Within r²SCAN+rVV10, the reaction SiMe3(OMe) → C4H11OSi* + H* (by C-H scission, with the H going to the surface's N; SiMe3(OMe) = methoxytrimethylsilane) on TiN(100) (clean surface) (1.16 nm² supercell) (remark: this method missed its lab check on barriers) is found to have an activation barrier (from the adsorbed state) of 1.03 eV and a transition-state energy (relative to the separated reactants) of 0.00 eV.

Within r²SCAN-D4//ωB97X-D3(BJ), the gas-phase oxidative addition Pt(CH3)2(cod) + SiH4 → PtH(SiH3)(CH3)2(cod) (cod: 1,5-cyclooctadiene) (remark: the same calculation in ωB97M-V missed its lab check on activation energies) is found to have an activation enthalpy at 298 K (from separated reactants, singlet path) of 57.0 kJ/mol.

Within RPBE//r²SCAN+rVV10, the reaction C2H4(g) → C2H4* (addition to dangling bonds; one C atom bonds to each site) at an atom of a step's edge and a top atom bonded to it (bare Si and bare C) on otherwise H-covered 4H-SiC(000-1) with bilayer steps (2.62 nm² cell) (remark: r2SCAN+rVV10 missed its lab check on barriers) is found to have an activation barrier (from the adsorbed state) of 0.28 eV, a transition-state energy (relative to the separated reactants) of 0.46 eV, a reverse barrier of 2.04 eV and an overall barrier (largest rise from any state to a later one) of 0.46 eV.

Within harmonic transition-state theory on r²SCAN+rVV10//rev-vdW-DF2, the surface reaction CH3C(O)CHCHCHCH* + O* ⟶ CH3C(O)CHCCHCH* + OH* on the Ir(111) slab (remark: the same calculation in rev-vdW-DF2 missed its lab check on barriers) is found to have a log10 of the forward rate constant in s⁻¹ (200 °C, per site at unit coverages) of -2.2, a log10 of the forward rate constant in s⁻¹ (300 °C, per site at unit coverages) of 0.5, a log10 of the forward rate constant in s⁻¹ (400 °C, per site at unit coverages) of 2.5 and a log10 of the backward rate constant in s⁻¹ (300 °C, per site at unit coverages) of -1.1.

Within rev-vdW-DF2, the reaction SiHCl3* → SiCl3* + H* on Si-terminated NbSi2(10-12) (remark: this method missed its lab check; the saddle is mainly another motion than the bond's breaking) is found to have an activation barrier from the adsorbed reactant of 0.14 eV and an energy of the transition state relative to the gas-phase reactant of -0.26 eV.

Pca2₁ Hf0.5Zr0.5O2 with 6.25% Y on cation sites, compensated by vacancies on 1.56% of O sites (epitaxially strained to the (001) plane of the polar phase at -2% biaxial strain, in its own lowest-energy orientation, single Hf15Zr15Y2O63 SQS) was studied in r²SCAN+rVV10, where its mean Bader charge of Y equals 2.24 e, its mean Bader charge of Hf equals 2.73 e, its mean Bader charge of Zr equals 2.68 e and its mean Bader charge of O equals -1.36 e.

The reaction O-H* + SiMe2(nOct)(NMe2) → O-SiMe2(nOct)* + HNMe2 (SiMe2(nOct)(NMe2) = (dimethylamino)dimethyl(octyl)silane) on non-crystalline Al2O3 with 7.2 surface OH groups per square nanometer (2.22 nm² supercell) was studied in ωB97M-V//r²SCAN+rVV10 (remark: not checked against measurements; one patch of a glass that a learned potential made; the slab has a lower form), where its reaction energy (from the separated reactants to the adsorbed products) equals -1.66 eV, its reaction energy (from the separated reactants to the separated products) equals -1.15 eV, its reaction energy (from the separated reactants to the separated products, with the surface annealed) equals -1.35 eV and its desorption energy of the gaseous product equals 0.52 eV.

the Si-terminated HfSi(210) slab with SiCl4 adsorbed (bulk axes b < c < a) was studied in detailed balance with unit sticking on rev-vdW-DF2 (remark: this method missed its lab check on binding energies), where its log10 of the desorption rate constant in s⁻¹ (200 °C) equals 9.6, its log10 of the desorption rate constant in s⁻¹ (300 °C) equals 10.6 and its log10 of the desorption rate constant in s⁻¹ (400 °C) equals 11.3.

The reaction O-H* + B2H6 → O-BH2* + BH3* + H2 (with further changes of bonds) on amorphous Si2N2O surface model with NH2, OH and NH groups at respective areal densities of 1.7, 3.4 and 3.4 nm⁻² (1.18 nm² supercell) was studied in optB88-vdW//r²SCAN+rVV10 (remark: not checked against measurements; its edge-sharing tetrahedra may be unusually reactive; one patch of a glass that a learned potential made; other bonds change too; the gaseous product is hardly bound there; the slab has a lower form), where its reaction energy (from the separated reactants to the adsorbed products) equals -0.37 eV.

Within r²SCAN+rVV10//rev-vdW-DF2, the (210) surface of Mo3Al (space group Pm-3n) (outer planes as cut: Al/Mo/AlMo4/Mo at depths of 0.0/0.6/1.1/1.7 Å) (remark: not checked against measurements) is found to have a work function of 4.45 eV.

Within r²SCAN on r²SCAN+rVV10 geometries, a free-standing (112) film of 6 cation layers cut from tetragonal (P42/nmc) ZrO2 (indexed on a 3.6 × 3.6 × 5.2 Å cell, bare, held to its symmetry) (remark: not checked against measurements; keeps its phase only while its symmetry is held) is found to have a surface energy (mean of both faces) of 1.69 J/m2, an energy relative to the bulk monoclinic (P21/c) phase of 730.8 meV per cation and a magnitude of the difference between its faces' vacuum levels of 0.00 eV.

In (space group I4/mmm) (body-centred tetragonal structure, in tension along [100], other stresses relaxed) was studied in r2SCAN meta-GGA (remark: in r2SCAN the structure is unstable, or nearly so, even before it's strained), where its volume change (at 1% tensile strain) equals 0.1 %, its volume change (at 1.75% tensile strain) equals 0.2 %, its volume change (at 2.1% tensile strain) equals 0.2 % and its volume change (at 2.5% tensile strain) equals 0.2 %.